Calculated properties

| Crystal | Space group | System | Theory | Result |
|---|---|---|---|---|
| CsRbAg$_{2}$ZrTe$_{4}$ | P2, no. 3 | - | DFT (r2SCAN) | lattice parameter along the a axis 6.591 Å; cell length b 6.579 Å; lattice constant c 8.247 Å |
| Rb$_{2}$Ba$_{2}$AsSb | P4mm, no. 99 | - | RS-DDH | calculated energy band gap 1.4 eV |
| (11$\bar{2}$0)-oriented CsAcSSe surface | R3m, no. 160 | 8.9-Å-thick slab | hybrid DFT (HSE06) | ionisation energy 4.6 eV |
| dimagnesium silicate | P$\bar{3}$m1, no. 164 | Ni replacing Si (NiSi), substituted fraction x = 1/6 | LDA+U | net spin magnetisation per cell 4 μB; largest on-site spin moment 2.029 μB |